gas-phase ion-pair formation e⁻ + TaO(OH)(OtBu)2 → TaO(OtBu)2⁺ + OH⁻ + e⁻ / B2GP-PLYP-D3(BJ)//ωB97X-D3(BJ) (remark: not checked against measurements) / 0 K thermochemical limit for the reaction 10.56 eV
gas-phase dissociative electron attachment e⁻ + SbCl2(OSiMe3) → SbCl2⁻ + OSiMe3 / ωB97M-V//ωB97X-D3(BJ) (remark: not checked against measurements; a ground state's spin is unsure) / 0 K thermochemical limit for the reaction 1.95 eV
gas-phase dissociative electron attachment e⁻ + Pt(OH)(hfac) → Pt(hfac) + OH⁻, hfac: hexafluoroacetylacetonato / PBE0-D3(BJ)//ωB97X-D3(BJ) (remark: not checked against measurements) / 0 K thermochemical limit for the reaction 1.85 eV
gas-phase DEA channel AsH2(NiPr2) + e⁻ → AsH2 + NiPr2⁻ / CCSD(T)//ωB97X-D3(BJ) (remark: not checked against measurements) / 0 K thermochemical limit for the reaction 1.36 eV
gas-phase reaction e + OsOCl4 → OsCl4 + O⁺ + 2e / CCSD(T)//ωB97X-D3(BJ) (remark: not checked against measurements; some of this molecule's thresholds have a large triples correction; a ground state's spin is unsure) / 0 K thermochemical limit for the reaction 18.30 eV
gas-phase dissociative ionization e⁻ + P(OH)(OiPr)2 → P(OiPr)2 + OH⁺ + 2 e⁻ / ωB97M-V//ωB97X-D3(BJ) (remark: not checked against measurements) / 0 K thermochemical limit for the reaction 17.46 eV
gas-phase dissociative ionization e⁻ + LaH(tBu)2 → LaH(tBu) + tBu⁺ + 2 e⁻ / r2SCAN-D4//ωB97X-D3(BJ) (remark: not checked against measurements) / 0 K thermochemical limit for the reaction 8.97 eV
gas-phase dissociative electron attachment e⁻ + SnH3(OSiMe3) → SnH3⁻ + OSiMe3 / CCSD(T)//ωB97X-D3(BJ) (remark: not checked against measurements) / 0 K thermochemical limit for the reaction 2.30 eV
gas-phase dissociative electron attachment e⁻ + SiMe3(iBu) → SiMe3 + iBu⁻ / CCSD(T)//ωB97X-D3(BJ) (remark: not checked against measurements) / 0 K thermochemical limit for the reaction 3.71 eV
gas-phase ion-pair formation e⁻ + TiCp(OMe) → Ti(OMe)⁺ + Cp⁻ + e⁻ / CCSD(T)//ωB97X-D3(BJ) (remark: not checked against measurements) / 0 K thermochemical limit for the reaction 9.09 eV
gas-phase dissociative ionization e⁻ + Cr(CO)4(NCMe) → Cr(CO)4 + MeCN⁺ + 2 e⁻, NCMe: acetonitrile / PBE0-D3(BJ)//ωB97X-D3(BJ) (remark: not checked against measurements) / 0 K thermochemical limit for the reaction 13.23 eV
the gas-phase dissociative ionization e⁻ + YH(NMe2)2 → Y(NMe2)2⁺ + H + 2 e⁻ / PBE0-D3(BJ)//ωB97X-D3(BJ) (remark: not checked against measurements) / 0 K thermochemical limit for the reaction 8.08 eV
the gas-phase dissociative ionization e⁻ + YCl3(thf) → YCl2(thf) + Cl⁺ + 2 e⁻, thf: tetrahydrofuran / r2SCAN-D4//ωB97X-D3(BJ) (remark: not checked against measurements) / 0 K thermochemical limit for the reaction 18.66 eV
gas-phase ion-pair formation e⁻ + CrO2(OH)(OtBu) → CrO2(OH)⁻ + OtBu⁺ (rearranged) + e⁻ / PBE0-D3(BJ)//ωB97X-D3(BJ) (remark: not checked against measurements; the double hybrid and the other functionals disagree) / 0 K thermochemical limit for the reaction 6.23 eV
gas-phase dissociative ionization e⁻ + Zr(NHtBu)(OMe)3 → Zr(NHtBu)(OMe)2⁺ (rearranged) + OCH3 + 2 e⁻ / ωB97M-V//ωB97X-D3(BJ) (remark: not checked against measurements) / 0 K thermochemical limit for the reaction 10.38 eV
gas-phase dissociative ionization e⁻ + MnCp(CO)2(N2) → MnCp(CO)(N2) + CO⁺ + 2 e⁻ / B2GP-PLYP-D3(BJ)//ωB97X-D3(BJ) (remark: this method's mean absolute error is over its lab check's limit; the double hybrid and the other functionals disagree; a ground state's spin is unsure; spin-contaminated) / 0 K thermochemical limit for the reaction 17.12 eV